DFT results

manganese mononitride (MnN) (#194), (101̄0) face by DFT (r2SCAN) (remark: on (10−10), O next to Mn, H to Mn and N) → activation barrier E_a for H₂O(ads) dissociation calculated with the r2SCAN functional 0.20 eV, E_TS(H₂O dissociation, r²SCAN) -0.44 eV
Ni13Pt11 (P-3m1), (0001) surface by DFT (r2SCAN) (remark: on the Ni3Pt side of (0001), O next to Ni, H to Pt) → activation barrier E_a for H₂O(ads) dissociation calculated with the r2SCAN functional 0.35 eV, E_TS(H₂O dissociation, r²SCAN) -0.21 eV, r2SCAN dissociative adsorption energy of H₂O (adjacent fragments) -1.62 eV
W3Mo (Fm-3m), (110) surface by DFT (r2SCAN) (remark: on (110), next to Mo and W) → activation barrier E_a for H₂O(ads) dissociation calculated with the r2SCAN functional 0.47 eV, E_TS(H₂O dissociation, r²SCAN) -0.23 eV
Hf₁₂Re₅Os₄Au₅(001) surface (#12) by DFT (r2SCAN) (remark: on the HfAu side of (001), O next to Hf, H to Au and Hf) → activation barrier E_a for H₂O(ads) dissociation calculated with the r2SCAN functional 0.31 eV, E_TS(H₂O dissociation, r²SCAN) -0.94 eV
Ir₆ZnAl₅(010) surface (#65) by DFT (r2SCAN) (remark: on the IrAl side of (010), nearest to Al and Ir) → activation barrier E_a for H₂O(ads) dissociation calculated with the r2SCAN functional 0.52 eV, r2SCAN H₂O(g) dissociative chemisorption barrier 0.01 eV, r2SCAN dissociative adsorption energy of H₂O (adjacent fragments) -1.25 eV, E_TS(H₂O dissociation, r²SCAN) 0.01 eV
Ta₃GaN(130) surface (#63) by DFT (r2SCAN) (remark: on (130), next to Ta) → activation barrier E_a for H₂O(ads) dissociation calculated with the r2SCAN functional 0.48 eV, r2SCAN dissociative adsorption energy of H₂O (adjacent fragments) -1.84 eV, E_TS(H₂O dissociation, r²SCAN) -0.31 eV
Co₂Ni₂Pt₅(109) surface (#139) by DFT (r2SCAN) (remark: on (109), O next to Co, H to Pt) → activation barrier E_a for H₂O(ads) dissociation calculated with the r2SCAN functional 0.68 eV, r2SCAN H₂O(g) dissociative chemisorption barrier 0.09 eV, E_TS(H₂O dissociation, r²SCAN) 0.09 eV
Bi4SeS2 (R-3m), (0001) surface by DFT (r2SCAN) (remark: on the S side of (0001), O next to Bi, H to S) → activation barrier E_a for H₂O(ads) dissociation calculated with the r2SCAN functional 1.02 eV, r2SCAN H₂O(g) dissociative chemisorption barrier 0.81 eV, r2SCAN dissociative adsorption energy of H₂O (adjacent fragments) 0.70 eV, E_TS(H₂O dissociation, r²SCAN) 0.81 eV